* SrLa2InN (space group P4/mmm): GGA-PBEsol (remark: without LO-TO splitting) highest-frequency Γ mode without LO–TO splitting 272 cm⁻¹
* cubic MoPdNi4 (space group F-43m): r²SCAN (remark: without LO-TO splitting) highest-frequency Γ mode without LO–TO splitting 440 cm⁻¹